[PBEsol] ScInN₂ [P2/m]: lattice constant a = 5.551 Å, lattice constant b = 3.240 Å, lattice constant c = 7.929 Å, density = 6.561 g/cm³, mean distance to the nearest neighbour = 2.255 Å, β of the conventional cell = 90.78 °
[PBE] InBTeF₄ [F4̄3m]: lattice constant a = 7.725 Å, density = 4.743 g/cm³, mean distance to the nearest neighbour = 1.928 Å, shortest distance between two atoms = 1.414 Å
[PBEsol] Sn₃SiGe₄ [P3m1], In on the Si site, site fraction 1/4: lattice constant a = 4.233 Å, lattice constant c = 13.92 Å, mean distance from the doped site to its 4 nearest neighbours = 2.624 Å, change in volume per atom = 1.460 %
[PBE] MoH [P4₂/mmc], F on the H site, 25% F doping: lattice constant a = 3.011 Å, lattice constant c = 4.725 Å, mean distance from the doped site to its 4 nearest neighbours = 2.172 Å, change in volume per atom = 12.67 %
[r2SCAN] HfSnO₄ [Pmma], N on the O site (next to 1 Hf and 1 Sn), 12.5% N doping: lattice constant a = 3.998 Å, lattice constant b = 6.472 Å, lattice constant c = 9.362 Å, mean distance from the doped site to its 2 nearest neighbours = 2.029 Å, change in volume per atom = -0.715 %
[PBEsol] GeTiO4 [Cmmm]: lattice constant a = 6.405 Å, lattice constant b = 6.431 Å, lattice constant c = 2.893 Å, density = 5.142 g/cm³, mean distance to the nearest neighbour = 1.913 Å, shortest distance between two atoms = 1.898 Å
[PBEsol] In₂GaAl₂N₅ [R3m], Pb on the In site (site 2 of 2), site fraction 1/6: lattice constant a = 3.283 Å, lattice constant c = 41.03 Å, mean distance from the doped site to its 4 nearest neighbours = 2.224 Å, change in volume per atom = 1.469 %
[PBEsol] MgCdZn₄O₆ [P1], Cl on the O site (site 2 of 6), site fraction 1/12: lattice constant a = 3.333 Å, lattice constant b = 5.443 Å, lattice constant c = 8.842 Å, mean distance from the doped site to its 4 nearest neighbours = 2.421 Å, change in volume per atom = 5.664 %
[PBEsol] TiNbSi₄ [F222]: lattice constant a = 4.790 Å, lattice constant b = 8.255 Å, lattice constant c = 8.577 Å
[PBE] SnSiO₄ [C222₁]: lattice constant a = 7.433 Å, lattice constant b = 7.442 Å, lattice constant c = 7.575 Å
[LDA] 4H-SiC: lattice constant a = 3.063 Å, lattice constant c = 10.03 Å, density = 3.269 g/cm³, mean distance to the nearest neighbour = 1.875 Å, shortest distance between two atoms other than H = 1.874 Å; vs lab value: a = 3.081, c = 10.085 Å (4H), density 3.16 g/cm³ (4H)
[PBEsol] MnFeAl₂Sn₂ [P4̄m2]: lattice constant a = 4.077 Å, lattice constant c = 5.983 Å, density = 6.716 g/cm³, mean distance to the nearest neighbour = 2.573 Å, shortest distance between two atoms = 2.516 Å